Relaxed structures from a DFT study of In on B's site at the B core of the 30° Shockley partial in BP (F-43m)

They can include metastable forms and reference structures, such as a clean host or a free molecule. Learned potentials proposed many of the starting structures, and made any amorphous part.

The defect in the dipole's cell (B287InP288, charge +2), relaxed in r2SCAN:
576
Lattice="17.1489 -15.7539 0.7958 16.2748 15.7539 -0.6512 0 0 12.8304" pbc="T T T"
B 10 5.539 -0.211
P 10 7.526 -0.244
B 11.87 8.182 -0.163
B 22.991 8.189 -0.191
P 13.769 4.903 -0.099
P 19.333 4.909 -0.072
B 15.622 5.556 -0.077
B 21.17 5.573 -0.111
P 15.605 7.519 -0.095
P 21.152 7.527 -0.128
B 17.457 8.174 -0.089
P 17.463 10.137 -0.074
P 11.884 10.16 -0.15
B 13.763 10.789 -0.085
B 19.312 10.789 -0.089
P 17.544 2.287 -0.001
B 13.817 2.94 -0.041
B 19.378 2.949 -0.021
P 13.814 12.749 -0.029
P 19.337 12.752 -0.042
B 15.684 13.426 -0.002
P 15.794 -0.332 0.094
B 12.127 0.314 0.081
B 17.626 0.325 0.08
B 23.163 0.361 0.09
B 10.364 -2.34 0.246
B 21.459 -2.288 0.239
P 10.333 -0.366 0.15
P 23.404 -5.572 0.375
B 8.574 -5.02 0.381
P 8.576 -3.11 0.376
P 25.262 -2.91 0.439
P 6.716 -5.627 0.47
B 25.272 -4.901 0.463
B 4.901 -2.348 0.569
P 4.954 -0.354 0.698
B 27.159 -2.314 0.761
B 3.173 0.332 0.776
P 32.972 -0.337 0.914
B 31.153 0.342 0.943
P 3.361 2.308 0.952
B 5.261 2.948 1.03
P 5.301 4.917 1.103
B 27.575 3.115 1.286
P 27.601 5.035 1.297
B 7.184 5.542 1.26
B 9.064 8.194 1.329
P 27.134 -0.403 1.372
P 9.143 2.237 1.434
P 10.96 4.894 1.427
B 23.921 5.629 1.4
P 23.916 7.565 1.394
P 25.758 2.408 1.466
B 11.001 2.924 1.494
B 22.128 2.976 1.541
P 16.558 4.903 1.539
P 22.097 4.935 1.487
B 12.822 5.554 1.483
B 18.403 5.56 1.531
P 12.811 7.524 1.46
P 18.383 7.519 1.513
B 14.675 8.171 1.504
B 20.227 8.174 1.487
P 14.688 10.136 1.52
P 20.227 10.129 1.498
B 16.547 10.795 1.538
P 7.671 -0.54 1.597
P 14.763 2.285 1.589
P 20.307 2.298 1.591
B 16.606 2.942 1.59
P 16.589 12.761 1.59
B 18.445 13.422 1.587
P 14.972 -13.421 1.745
B 16.828 -12.765 1.74
P 13.027 -0.341 1.719
P 18.561 -0.33 1.697
B 9.383 0.291 1.72
B 14.858 0.324 1.691
B 20.382 0.334 1.683
P 16.87 -10.797 1.804
B 18.73 -10.152 1.824
B 15.037 -7.516 1.847
P 15.019 -5.56 1.839
B 16.864 -4.909 1.83
P 16.818 -2.949 1.787
B 13.112 -2.302 1.795
B 18.66 -2.294 1.79
P 24.009 -0.285 1.757
B 13.187 -10.113 1.861
P 13.19 -8.163 1.878
P 18.743 -8.185 1.852
B 20.604 -7.54 1.895
P 20.593 -5.57 1.882
B 11.317 -4.929 1.891
B 22.452 -4.914 1.944
P 11.287 -2.973 1.853
P 22.412 -2.943 1.889
P 24.347 -8.224 2.036
B 9.49 -7.545 1.978
P 9.485 -5.607 1.98
B 7.644 -2.434 1.966
B 24.259 -2.246 1.952
P 26.227 -5.573 2.105
B 5.794 -4.98 2.096
P 5.806 -3.036 2.126
B 25.657 0.551 2.139
B 28.115 -4.955 2.252
P 28.152 -2.995 2.315
B 6.022 0.294 2.275
B 30.044 -2.326 2.368
P 2.271 -0.344 2.362
B 0.461 0.335 2.402
P 30.22 -0.341 2.519
B 28.441 0.347 2.642
P 6.211 2.256 2.627
P 28.508 2.351 2.779
B 8.129 2.862 2.944
P 8.129 4.861 2.907
B 26.683 5.665 2.909
B 24.826 3.136 3.016
P 24.831 5.038 2.996
B 10.003 5.537 2.996
P 10.003 7.523 2.964
B 22.993 8.193 3.022
P 11.96 2.273 3.147
P 23.044 2.34 3.149
P 13.767 4.901 3.109
P 19.334 4.911 3.139
B 15.622 5.555 3.133
B 21.17 5.576 3.099
P 15.606 7.518 3.114
P 21.152 7.531 3.082
B 11.876 8.168 3.052
B 17.458 8.174 3.12
P 11.894 10.138 3.065
P 17.466 10.138 3.134
B 13.764 10.795 3.122
B 19.318 10.792 3.119
P 17.546 2.288 3.209
B 13.813 2.937 3.168
B 19.379 2.95 3.19
P 13.81 12.764 3.175
P 19.353 12.756 3.164
B 15.68 13.426 3.206
P 17.732 -13.434 3.33
P 15.804 -0.331 3.305
P 21.272 -0.321 3.325
B 12.069 0.314 3.311
B 17.634 0.326 3.292
B 23.044 0.356 3.29
B 14.073 -12.752 3.379
B 19.602 -12.775 3.359
P 14.102 -10.788 3.437
P 19.65 -10.81 3.428
B 15.952 -10.14 3.419
P 15.96 -8.178 3.445
P 17.796 -5.567 3.443
B 14.089 -4.91 3.443
P 14.048 -2.952 3.402
P 19.601 -2.954 3.419
B 15.883 -2.293 3.38
B 21.444 -2.285 3.447
P 10.233 -0.372 3.38
B 21.523 -10.17 3.491
P 21.541 -8.195 3.514
B 12.263 -7.518 3.494
B 17.812 -7.53 3.452
P 12.251 -5.568 3.485
B 19.648 -4.917 3.467
B 10.35 -2.326 3.458
P 10.417 -8.164 3.564
B 23.412 -7.548 3.606
P 23.414 -5.561 3.577
B 8.548 -4.951 3.596
P 8.536 -2.992 3.592
P 25.296 -2.884 3.62
P 6.712 -5.614 3.682
B 25.288 -4.884 3.66
B 4.934 -2.352 3.776
B 27.23 -2.276 3.903
P 5.075 -0.373 3.883
B 3.245 0.321 3.959
B 25.767 0.548 3.975
P 32.951 -0.339 4.125
P 27.474 -0.291 4.185
B 31.139 0.337 4.153
P 3.374 2.302 4.153
B 5.269 2.939 4.228
P 5.306 4.913 4.305
B 27.61 3.053 4.409
P 25.788 2.416 4.509
P 27.622 4.994 4.461
B 7.187 5.541 4.464
B 9.065 8.196 4.533
P 9.117 2.227 4.65
P 10.955 4.887 4.636
B 23.92 5.63 4.621
P 23.916 7.568 4.616
B 10.989 2.915 4.704
P 16.559 4.903 4.747
P 22.096 4.937 4.702
B 12.821 5.546 4.693
B 18.402 5.559 4.74
P 12.813 7.513 4.67
P 18.382 7.518 4.722
B 14.674 8.171 4.711
B 20.225 8.173 4.696
P 14.688 10.138 4.726
P 20.224 10.126 4.709
B 16.548 10.795 4.746
P 24.159 -0.273 4.812
P 14.765 2.286 4.796
P 20.307 2.298 4.807
B 16.607 2.942 4.799
B 22.129 2.978 4.75
P 16.59 12.761 4.795
B 18.448 13.422 4.791
B 16.825 -12.766 4.95
P 13.043 -0.339 4.911
P 18.558 -0.331 4.926
B 14.867 0.324 4.89
B 20.378 0.335 4.911
P 14.971 -13.429 4.952
P 16.867 -10.802 5.012
B 18.727 -10.151 5.032
P 15.018 -5.563 5.047
B 16.862 -4.911 5.039
P 16.817 -2.95 4.998
B 13.115 -2.301 4.998
B 18.659 -2.294 5.002
B 9.276 0.28 4.989
B 13.189 -10.123 5.058
P 13.191 -8.17 5.082
P 18.742 -8.185 5.059
B 15.035 -7.521 5.054
B 20.606 -7.537 5.102
P 20.598 -5.566 5.087
B 11.318 -4.928 5.094
B 22.462 -4.906 5.145
P 11.29 -2.972 5.054
P 22.432 -2.93 5.082
B 24.295 -2.234 5.128
P 24.349 -8.223 5.24
B 9.489 -7.539 5.176
P 9.486 -5.604 5.17
P 26.227 -5.568 5.304
B 5.789 -4.984 5.312
B 7.619 -2.426 5.264
B 28.11 -4.944 5.446
P 5.794 -3.043 5.354
P 28.153 -2.972 5.494
B 5.912 0.313 5.547
B 30.044 -2.319 5.58
P 2.29 -0.345 5.55
B 0.468 0.332 5.591
P 7.612 -0.535 5.665
P 30.202 -0.331 5.736
B 28.401 0.382 5.762
P 6.187 2.269 5.849
P 28.494 2.358 5.964
P 8.124 4.865 6.117
B 26.702 5.632 6.09
B 8.119 2.871 6.156
B 24.883 3.011 6.171
P 24.867 4.97 6.187
B 10.001 5.537 6.204
P 10.001 7.522 6.168
B 22.989 8.192 6.233
P 23.08 2.324 6.347
P 13.769 4.902 6.319
P 19.333 4.91 6.348
B 15.623 5.555 6.34
B 21.168 5.574 6.309
P 15.606 7.518 6.321
P 21.151 7.528 6.292
B 11.874 8.168 6.254
B 17.458 8.173 6.328
P 11.892 10.138 6.261
P 17.464 10.135 6.342
B 13.762 10.795 6.327
B 19.313 10.789 6.328
B 23.223 0.37 6.435
P 11.969 2.275 6.351
P 17.544 2.288 6.42
B 13.817 2.94 6.376
B 19.379 2.949 6.4
P 13.809 12.764 6.381
P 19.339 12.751 6.374
B 15.683 13.426 6.415
P 17.734 -13.438 6.533
P 15.793 -0.332 6.519
P 21.377 -0.323 6.508
B 12.126 0.314 6.498
B 17.626 0.325 6.508
B 14.067 -12.755 6.581
B 19.605 -12.78 6.562
P 14.1 -10.791 6.641
P 19.651 -10.813 6.632
B 15.95 -10.142 6.626
P 17.8 -5.565 6.649
P 14.044 -2.952 6.61
P 19.615 -2.948 6.623
B 15.879 -2.294 6.589
B 21.469 -2.287 6.646
P 10.333 -0.365 6.566
B 21.524 -10.174 6.695
P 15.96 -8.179 6.652
P 21.541 -8.198 6.718
B 12.263 -7.525 6.698
B 17.813 -7.529 6.658
P 12.246 -5.571 6.691
B 14.085 -4.912 6.651
B 19.655 -4.914 6.672
B 10.364 -2.338 6.662
P 10.418 -8.175 6.759
B 23.412 -7.551 6.811
P 23.413 -5.563 6.78
B 8.571 -5.013 6.798
P 8.575 -3.106 6.792
P 25.291 -2.887 6.814
P 6.715 -5.624 6.891
B 25.285 -4.889 6.863
B 4.902 -2.348 6.986
B 27.215 -2.295 7.076
P 4.958 -0.354 7.112
B 3.179 0.332 7.188
P 27.449 -0.313 7.267
P 32.961 -0.34 7.328
B 31.137 0.335 7.359
P 3.362 2.308 7.367
B 5.262 2.948 7.445
P 5.301 4.916 7.517
B 27.621 3.052 7.619
P 27.624 4.996 7.665
B 7.183 5.54 7.674
B 9.062 8.19 7.739
B 25.805 0.52 7.801
P 9.142 2.238 7.849
P 25.803 2.421 7.794
P 10.959 4.894 7.843
B 23.935 5.605 7.811
P 23.923 7.553 7.811
B 11 2.925 7.91
P 22.105 4.928 7.902
B 12.822 5.554 7.901
B 18.403 5.56 7.949
P 12.81 7.523 7.878
P 18.383 7.519 7.93
B 14.674 8.171 7.917
B 20.227 8.174 7.904
P 14.687 10.135 7.931
P 20.227 10.129 7.915
P 7.671 -0.538 8.014
P 14.762 2.285 8.007
P 20.323 2.295 8.006
B 16.606 2.942 8.008
B 22.148 2.967 7.951
P 16.558 4.903 7.956
B 16.547 10.794 7.953
P 16.59 12.759 8.003
B 18.446 13.422 8.001
P 13.025 -0.341 8.136
P 18.589 -0.331 8.117
P 24.135 -0.313 8.125
B 9.382 0.292 8.136
B 14.856 0.324 8.109
B 20.432 0.333 8.098
P 14.967 -13.431 8.157
B 16.824 -12.769 8.154
P 16.866 -10.804 8.218
B 18.727 -10.155 8.238
B 16.866 -4.91 8.245
P 16.824 -2.948 8.203
B 13.111 -2.302 8.211
B 18.67 -2.294 8.205
B 13.192 -10.125 8.264
P 13.191 -8.171 8.287
P 18.742 -8.187 8.265
B 15.036 -7.521 8.26
B 20.605 -7.541 8.308
P 15.02 -5.563 8.253
P 20.596 -5.57 8.294
B 11.317 -4.929 8.305
P 11.286 -2.973 8.268
P 22.427 -2.945 8.291
B 24.295 -2.276 8.35
P 24.345 -8.226 8.448
B 9.491 -7.543 8.385
P 9.485 -5.605 8.392
B 22.459 -4.918 8.353
B 7.644 -2.432 8.382
P 26.218 -5.579 8.509
B 5.794 -4.979 8.515
P 5.806 -3.035 8.543
B 28.105 -4.961 8.641
P 28.141 -3.004 8.674
B 6.023 0.295 8.69
B 30.032 -2.33 8.787
P 2.278 -0.344 8.771
B 0.471 0.334 8.803
P 30.196 -0.343 8.936
B 28.393 0.38 8.911
P 6.211 2.257 9.042
P 28.497 2.362 9.182
P 8.128 4.862 9.322
B 26.695 5.654 9.285
B 8.128 2.863 9.36
B 24.864 3.054 9.419
P 24.859 4.993 9.401
B 10.001 5.539 9.411
P 9.999 7.526 9.379
B 22.997 8.185 9.436
P 13.766 4.902 9.526
B 15.62 5.556 9.548
B 21.177 5.571 9.513
P 15.605 7.519 9.528
P 21.155 7.527 9.496
B 11.869 8.18 9.466
B 17.458 8.175 9.535
P 17.466 10.138 9.549
P 11.882 10.159 9.476
B 13.762 10.787 9.53
B 19.318 10.793 9.534
P 11.959 2.274 9.562
P 17.551 2.287 9.622
P 23.073 2.33 9.563
B 13.811 2.938 9.585
B 19.387 2.947 9.602
P 19.338 4.908 9.552
P 13.811 12.746 9.581
P 19.354 12.757 9.579
B 15.679 13.426 9.616
P 17.73 -13.435 9.744
P 15.809 -0.332 9.717
P 21.364 -0.324 9.733
B 12.066 0.314 9.726
B 17.644 0.325 9.703
B 23.194 0.37 9.703
B 14.072 -12.756 9.79
B 19.6 -12.776 9.774
P 14.1 -10.788 9.85
P 19.648 -10.812 9.842
B 15.951 -10.142 9.833
P 14.049 -2.953 9.815
P 19.616 -2.949 9.832
B 15.885 -2.294 9.793
P 10.231 -0.372 9.795
B 21.52 -10.174 9.905
P 15.96 -8.177 9.859
P 21.536 -8.202 9.928
B 12.265 -7.522 9.902
B 17.814 -7.529 9.865
P 12.251 -5.571 9.896
P 17.8 -5.564 9.857
B 14.09 -4.911 9.856
B 19.656 -4.915 9.88
B 10.349 -2.326 9.873
B 21.472 -2.289 9.859
P 10.419 -8.171 9.958
B 23.404 -7.562 10.02
P 23.399 -5.584 9.991
B 8.548 -4.953 10.01
P 8.536 -2.994 10.007
P 25.247 -2.957 10.028
P 27.065 -0.44 10.044
P 6.714 -5.619 10.097
B 25.262 -4.928 10.075
B 4.934 -2.35 10.191
B 27.138 -2.368 10.218
P 5.076 -0.372 10.298
B 3.246 0.322 10.371
P 32.968 -0.337 10.516
B 31.158 0.342 10.545
P 3.374 2.302 10.567
B 5.268 2.939 10.643
P 5.305 4.912 10.721
B 27.608 3.119 10.821
P 27.612 5.039 10.856
B 7.186 5.54 10.88
B 25.808 0.537 10.982
P 25.802 2.443 11.003
B 23.936 5.601 11.035
P 23.924 7.55 11.023
B 9.062 8.195 10.952
P 9.116 2.228 11.065
B 10.988 2.916 11.119
P 10.954 4.889 11.052
P 22.104 4.928 11.113
B 12.819 5.551 11.108
P 12.808 7.522 11.084
P 18.383 7.518 11.135
B 14.673 8.172 11.125
B 20.226 8.172 11.109
P 14.686 10.137 11.14
P 20.224 10.126 11.123
P 14.766 2.285 11.209
P 20.317 2.295 11.216
B 16.608 2.942 11.211
B 22.141 2.969 11.168
P 16.559 4.903 11.16
B 18.403 5.559 11.153
B 16.546 10.796 11.16
P 16.589 12.763 11.208
B 18.447 13.423 11.204
P 13.042 -0.34 11.323
P 18.575 -0.331 11.325
B 14.867 0.323 11.3
B 20.408 0.331 11.312
P 14.964 -13.421 11.373
B 16.822 -12.763 11.365
P 16.868 -10.796 11.427
B 18.728 -10.151 11.446
P 16.822 -2.948 11.41
B 13.115 -2.302 11.412
B 18.666 -2.294 11.413
P 24.143 -0.31 11.375
B 9.274 0.28 11.404
B 13.194 -10.112 11.472
P 13.193 -8.162 11.495
P 18.742 -8.183 11.474
B 15.039 -7.516 11.468
B 20.605 -7.539 11.517
P 15.02 -5.559 11.46
P 20.596 -5.569 11.505
B 11.319 -4.932 11.507
B 16.866 -4.908 11.453
P 11.29 -2.975 11.467
P 22.428 -2.943 11.509
B 9.493 -7.552 11.583
P 9.488 -5.612 11.581
B 22.459 -4.917 11.565
B 24.302 -2.273 11.572
P 24.345 -8.225 11.657
P 26.213 -5.57 11.727
B 5.789 -4.984 11.725
B 7.619 -2.427 11.679
P 5.794 -3.043 11.768
B 28.088 -4.912 11.86
P 28.118 -2.914 11.917
B 30.059 -2.356 11.986
P 2.29 -0.344 11.962
B 0.469 0.334 12.001
B 5.911 0.313 11.963
P 7.611 -0.536 12.082
P 30.344 -0.41 12.118
In 28.054 0.362 12.183
P 6.187 2.269 12.264
P 28.506 2.669 12.454
P 8.124 4.866 12.533
B 26.695 5.637 12.519
B 8.118 2.872 12.571
P 24.861 4.967 12.626
B 24.876 3.005 12.665
P 11.969 2.274 12.765
P 23.066 2.322 12.773
P 17.733 -13.436 12.948
P 21.341 -0.324 12.935
B 19.605 -12.779 12.976
B 14.107 -12.684 13.01
P 19.65 -10.813 13.047
B 15.968 -10.112 13.043
P 14.044 -2.952 13.024
P 19.61 -2.949 13.04
B 15.88 -2.294 13.001
P 14.128 -10.742 13.062
B 21.523 -10.175 13.111
P 15.97 -8.161 13.069
P 21.539 -8.201 13.136
B 12.262 -7.524 13.115
B 17.819 -7.519 13.074
P 12.246 -5.57 13.106
P 17.802 -5.56 13.066
B 14.086 -4.911 13.065
B 19.654 -4.912 13.089
P 10.416 -8.173 13.178
B 23.408 -7.556 13.23
